[DD-RSH-CAM] Ag2HfF6 (P-62m, #189), fluorine-site vacancy, Wyckoff position 3g (0.66, 0, 0.5): transition level ε(+/−) measured from the VBM = 5.76 eV, transition level ε(+/−) measured down from the CBM = 1.49 eV
[HSE06] Ca3Ga2P4 (C2/c, #15), gallium self-interstitial (remark: further charges may be stable): transition level ε(3+/2+) measured from the VBM = 0.42 eV, transition level ε(3+/2+) measured down from the CBM = 1.26 eV, transition level ε(2+/+) measured from the VBM = 0.49 eV, transition level ε(2+/+) measured down from the CBM = 1.19 eV, transition level ε(+/−) measured from the VBM = 1.45 eV, transition level ε(+/−) measured down from the CBM = 0.23 eV
[r²SCAN with HSE06 band edges] Mg2ZnSeS2 (Cmc21, #36), sulfur-site vacancy: transition level ε(2+/0) measured from the VBM = 1.90 eV, transition level ε(2+/0) measured down from the CBM = 1.91 eV, transition level ε(0/−) measured from the VBM = 3.70 eV, transition level ε(0/−) measured down from the CBM = 0.11 eV
[r2SCAN] β-silicon nitride, complex of a carbon substitutional on silicon and an oxygen interstitial defect (remark: C_Si–O_i(-4) can rearrange into a lower defect; some electrons of C_Si–O_i(-4) may be the host's own; C_Si–O_i(-4) may not be converged; some electrons of C_Si–O_i(-6) may be the host's own; C_Si–O_i(-6) may not be converged; C_Si–O_i can rearrange into a lower defect): transition level ε(4−/6−) measured from the VBM = 5.15 eV
[HSE06] chalcopyrite magnesium silicon arsenide (I-42d, #122), aluminum substitutional on magnesium (remark: further charges may be stable): transition level ε(+/0) measured from the VBM = 1.77 eV, transition level ε(+/0) measured down from the CBM = 0.04 eV
[r²SCAN+rVV10 with HSE06 band edges] WMoSe4 (P-6m2, #187), nickel substitutional on tungsten (remark: further charges may be stable): transition level ε(+/0) measured from the VBM = 0.21 eV, transition level ε(+/0) measured down from the CBM = 1.21 eV, transition level ε(0/−) measured from the VBM = 0.73 eV, transition level ε(0/−) measured down from the CBM = 0.69 eV
[DD-RSH-CAM] Cu2B2SeS3 (C2, #5), copper-site vacancy: transition level ε(0/−) measured from the VBM = 0.09 eV, transition level ε(0/−) measured down from the CBM = 2.80 eV
[HSE06] strontium lanthanum gallate (I4mm, #107), nitrogen substitutional on oxygen, 4b position, fractional coordinates 0, 0.5, 0.15 (remark: further charges may be stable): transition level ε(3+/2+) measured from the VBM = 1.42 eV, transition level ε(3+/2+) measured down from the CBM = 3.36 eV, transition level ε(2+/+) measured from the VBM = 1.51 eV, transition level ε(2+/+) measured down from the CBM = 3.27 eV, transition level ε(+/0) measured from the VBM = 1.83 eV, transition level ε(+/0) measured down from the CBM = 2.95 eV
[r²SCAN with HSE06 band edges] Ruddlesden–Popper Ba3Zr2O7, hydrogen interstitial defect: transition level ε(+/−) measured from the VBM = 3.29 eV, transition level ε(+/−) measured down from the CBM = 1.39 eV
[r²SCAN with HSE06 band edges] Tb3ONSe2 (C2/m, #12), hydrogen interstitial defect (remark: 4f levels left out): transition level ε(+/−) measured from the VBM = 2.08 eV, transition level ε(+/−) measured down from the CBM = 0.85 eV
[r²SCAN+rVV10 with HSE06 band edges] SrCuSb (P63/mmc, #194), strontium-site vacancy: transition level ε(0/−) measured from the VBM = 0.01 eV, transition level ε(0/−) measured down from the CBM = 0.40 eV, transition level ε(−/2−) measured from the VBM = 0.03 eV, transition level ε(−/2−) measured down from the CBM = 0.37 eV
[DD-RSH-CAM] Nb2O2(Se2O5)(SeO3)2 (Pc, #7), oxygen-site vacancy, 2a site at (0.59, 0.1, 0.33) (remark: further charges may be stable): transition level ε(2+/0) measured from the VBM = 2.75 eV, transition level ε(2+/0) measured down from the CBM = 2.14 eV
[HSE06] scheelite-type hafnium germanate, nitrogen substitutional on oxygen (remark: further charges may be stable): transition level ε(0/−) measured from the VBM = 2.33 eV, transition level ε(0/−) measured down from the CBM = 3.92 eV
[r²SCAN with HSE06 band edges] Lu5GaS9 (P-1), F on S's site, site 2i at 0.09 0.98 0.81: transition level ε(+/0) measured from the VBM = 2.71 eV, transition level ε(+/0) measured down from the CBM = 0.05 eV
[r²SCAN with HSE06 band edges] orthorhombic perovskite yttrium scandate, zirconium substitutional on yttrium: transition level ε(+/0) measured from the VBM = 5.04 eV, transition level ε(+/0) measured down from the CBM = 1.29 eV, transition level ε(0/−) measured from the VBM = 5.32 eV, transition level ε(0/−) measured down from the CBM = 1.01 eV, transition level ε(−/2−) measured from the VBM = 5.65 eV, transition level ε(−/2−) measured down from the CBM = 0.68 eV
[r²SCAN with HSE06 band edges] scandium niobate (Pnc2, #30), vanadium substitutional on scandium: transition level ε(2+/+) measured from the VBM = 2.38 eV, transition level ε(2+/+) measured down from the CBM = 2.54 eV, transition level ε(+/0) measured from the VBM = 2.96 eV, transition level ε(+/0) measured down from the CBM = 1.96 eV, transition level ε(0/−) measured from the VBM = 4.05 eV, transition level ε(0/−) measured down from the CBM = 0.86 eV
[HSE06] Li4InAsO6 (C2, #5), arsenic-on-indium antisite defect (remark: further charges may be stable): transition level ε(2+/0) measured from the VBM = 3.11 eV, transition level ε(2+/0) measured down from the CBM = 1.78 eV
[DD-RSH-CAM] hafnium silicate (I41/amd, #141), titanium substitutional on silicon (remark: further charges may be stable): transition level ε(2+/0) measured from the VBM = 1.10 eV, transition level ε(2+/0) measured down from the CBM = 7.82 eV, transition level ε(0/−) measured from the VBM = 6.11 eV, transition level ε(0/−) measured down from the CBM = 2.81 eV, transition level ε(−/2−) measured from the VBM = 7.93 eV, transition level ε(−/2−) measured down from the CBM = 0.99 eV
[r2SCAN] HZO (Pc, #7), complex of a scandium substitutional on hafnium and an yttrium substitutional on zirconium, atomically ordered alloy (remark: the host may rearrange around Sc_Hf–Y_Zr(+1)): transition level ε(+/0) measured from the VBM = 0.08 eV
[HSE06] alpha-quartz germanium dioxide, complex of a fluorine substitutional on oxygen and a germanium-site vacancy (remark: F_O–v_Ge(+1) can rearrange into a lower defect; F_O–v_Ge can rearrange into a lower defect): transition level ε(+/0) measured from the VBM = 2.77 eV, transition level ε(+/0) measured down from the CBM = 2.69 eV
[r²SCAN with HSE06 band edges] Li5TaO5 (C2/m, #12), tantalum-site vacancy (remark: further charges may be stable): transition level ε(0/2−) measured from the VBM = 1.98 eV, transition level ε(0/2−) measured down from the CBM = 3.39 eV, transition level ε(2−/3−) measured from the VBM = 2.73 eV, transition level ε(2−/3−) measured down from the CBM = 2.64 eV, transition level ε(3−/4−) measured from the VBM = 3.34 eV, transition level ε(3−/4−) measured down from the CBM = 2.02 eV
[DD-RSH-CAM] MgPSeS2 (C2/m, #12), sulfur-site vacancy: transition level ε(2+/+) measured from the VBM = 0.24 eV, transition level ε(2+/+) measured down from the CBM = 3.84 eV, transition level ε(+/0) measured from the VBM = 0.64 eV, transition level ε(+/0) measured down from the CBM = 3.45 eV, transition level ε(0/−) measured from the VBM = 3.56 eV, transition level ε(0/−) measured down from the CBM = 0.52 eV
[r²SCAN with HSE06 band edges] Al4SiO8 (C2/m, #12), magnesium substitutional on aluminum, crystallographic site 4i, (x, y, z) = (0.24, 0, 0.64) (remark: further charges may be stable): transition level ε(0/−) measured from the VBM = 1.64 eV, transition level ε(0/−) measured down from the CBM = 4.99 eV
[DD-RSH-CAM] Zn3BeTe4 (I-42m, #121), lithium substitutional on beryllium: transition level ε(0/−) measured from the VBM = 0.07 eV, transition level ε(0/−) measured down from the CBM = 3.08 eV